Formula & Space group & Case & Method & Remark & Result & experiment \\
\hline
HfTi2N3 & Cmcm & - & r2SCAN meta-GGA & - & bulk modulus K 278 GPa & - \\
GaHf$_{3}$N (001) & Cmcm, No. 63 & - & r2SCAN meta-GGA & - & surface energy σ 2.2 J/m² & - \\
Sc8C3O6 & P-31m & - & r2SCAN meta-GGA & - & G 96 GPa; tensile modulus 235 GPa & - \\
In$_{5}$La$_{2}$Te$_{2}$ & I4/mmm, No. 139 & - & r2SCAN+rVV10 & - & net spin moment 0.0 μB per atom & - \\
Br$_{2}$C$_{12}$Pr & Cmme, No. 67 & - & r2SCAN+rVV10 & 4f moments left out & net spin moment 0.0 μB per atom & - \\
Zn & R$\bar{3}$m, No. 166 & - & r2SCAN+rVV10 & - & bulk modulus K 82 GPa & Zn (P63/mmc): bulk modulus = 70 GPa (treated as isotropic) \\
L12-ordered Fe$_{3}$Pt (111) & - & - & RPBE & - & C adsorption energy (RPBE) 2.19 eV; O adsorption energy (RPBE) -0.67 eV; DFT-RPBE ΔΔE_ads(C − O) 2.87 eV & - \\
Cs$_{2}$HgS$_{4}$Sn & P2/c, No. 13 & - & r2SCAN+rVV10 & - & atomic volume 33 Å³/atom & - \\
Be$_{3}$CrO$_{6}$ & P$\bar{4}$2$_{1}$m, No. 113 & - & r2SCAN+rVV10 & - & G 53 GPa; tensile modulus 128 GPa & - \\
Sc2Ge2O7 & Fd-3m & (100) surface & r2SCAN meta-GGA & - & surface energy σ 2.2 J/m² & - \\
Cs4HgBr3 & P4/mmm & - & r2SCAN+rVV10 & - & atomic volume 40 Å³/atom & - \\
Ruddlesden–Popper Ba$_{3}$O$_{7}$Sn$_{2}$ & - & - & r2SCAN+rVV10 & - & net spin moment 0.0 μB per atom & - \\
Ba4Sb2O9 & P63/m & - & r2SCAN meta-GGA & - & atomic volume 18 Å³/atom & - \\
Zr3Re2Si3C & P63/mcm & - & r2SCAN meta-GGA & - & net spin moment 0.0 μB per atom & - \\
Hf4Nb6CdSn4C8 & P2/m & - & r2SCAN meta-GGA & - & atomic volume 16 Å³/atom & - \\
ScVGe & P4/nmm & (001) surface & r2SCAN meta-GGA & - & vacuum work function 2.6 eV & - \\
AgBiK$_{2}$ (310) & Cmcm, No. 63 & - & r2SCAN+rVV10 & - & surface energy σ 0.5 J/m² & - \\
Sc2Hf2GaC3 & R-3m & - & r2SCAN meta-GGA & - & net spin moment 0.0 μB per atom & - \\
Li$_{2}$O$_{4}$SiSr & P3$_{1}$21, No. 152 & - & r2SCAN+U ΔSCF, scaled to measurement & - & lowest Ce³⁺ 4f–5d absorption energy 3.30 eV; photon energy of Ce(III) 5d-4f luminescence 3.01 eV & - \\
Ba$_{7}$CsIr$_{12}$O$_{38}$ & P1, No. 1 & - & r2SCAN meta-GGA & - & G 48 GPa; tensile modulus 124 GPa & - \\
Cu$_{3}$LiN & Pm$\bar{3}$m, No. 221 & - & r2SCAN meta-GGA & - & bulk modulus K 118 GPa & - \\
Cu$_{3}$Ni$_{5}$W (001) & Pmmn, No. 59 & - & RPBE & on (001), O next to Cu, H to Cu and Ni & E$_{a}$(H$_{2}$O(g) dissociative adsorption, RPBE) 0.76 eV; DFT-RPBE H$_{2}$O dissociation barrier relative to the adsorbed molecule 0.98 eV; RPBE energy of the H$_{2}$O dissociation transition state relative to the gas-phase molecule and clean surface 0.76 eV; RPBE energy of H$_{2}$O fragments coadsorbed on neighboring sites -0.06 eV & - \\
ordered Sn$_{0.75}$Ge$_{0.25}$Se (100) & Pm, No. 6 & against: TiO2 & r2SCAN+rVV10 & - & ionization potential (semilocal DFT) 4.63 eV; electron affinity (semilocal DFT) 3.77 eV & - \\
BeMgRh$_{3}$ & Pm$\bar{3}$m, No. 221 & - & r2SCAN+rVV10 & - & volumetric mass density 8.18 g cm⁻³; energy relative to the most stable decomposition products 378 meV per atom; E$_{coh}$ per atom 4.69 eV/atom; electronic DOS g(E$_{F}$) 0.68 per eV per atom & - \\